DFT results

## O-vacancy defect near the interface between SiO$_2$ and GaN(1$\bar{1}$00), distance to interface 1 = 0.7 Å, in a-SiO$_2$, nearest neighbors 1 × Ga, 1 × Si
HISS results
remark: one site in one model; shallow levels aren't counted
q(E$_F$ = E$_{VBM}$), GaN: 2 e
equilibrium charge state with E$_F$ at the conduction band edge of GaN: 0.00 e

## interstitial hydrogen close to the interface between HfO$_2$ and GaN(0001), 2.4 Å from interface 2 toward the GaN bulk, N-polar GaN(000$\bar{1}$) in contact with HfO$_2$, +1 charge state bonded to 1 N, -1 charge state bonded to 3 Ga
TASK results
remark: one site in one model; shallow levels aren't counted; its depth differs with its charge
q(E$_F$ = E$_{VBM}$), GaN: 1 e
equilibrium charge state with E$_F$ at the conduction band edge of GaN: -1 e

## O vacancy with 2 N in place of 2 O beside it near the interface of Al2O3 on GaN(0001), 0.8 Å deep in a-Al$_2$O$_3$ on Ga-face GaN (0001), interface 1
TASK results
remark: one site in one model; shallow levels aren't counted; involves a charge at which two N have bonded as N2 or its anion; the defect moves or rebonds away from this site; includes a wider rearrangement of the stack
q(E$_F$ = E$_{VBM}$), GaN: 4 e
equilibrium charge state with E$_F$ at the conduction band edge of GaN: 0.00 e

## a Ga dangling bond (backed by three N) with added SH near the interface of Si3N4 on the polar faces of GaN, 0.6 Å into the GaN from interface 1, the Ga face, (0001), of GaN against Si3N4
HISS results
remark: one site in one model; shallow levels aren't counted; a lower structure may be missing; the passivant also bonds to other atoms; a nearby site is lower; a lower state of another sort isn't counted; the defect moves or rebonds away from this site; the carrier is trapped on other atoms nearby; its depth differs with its charge
q(E$_F$ = E$_{VBM}$), GaN: 1 e
equilibrium charge state with E$_F$ at the conduction band edge of GaN: 0.00 e

## N dangling bond backed by three Ga, with the N replaced by Se, near the Al$_2$SiO$_5$/GaN(0001) interface, 1.2 Å inside GaN from interface 2, Al$_2$SiO$_5$/GaN on the (000$\bar{1}$) N face
HISS results
remark: one site in one model; shallow levels aren't counted; includes a wider rearrangement of the stack; the carrier is trapped on other atoms nearby
q(E$_F$ = E$_{VBM}$), GaN: 1 e
equilibrium charge state with E$_F$ at the conduction band edge of GaN: 0.00 e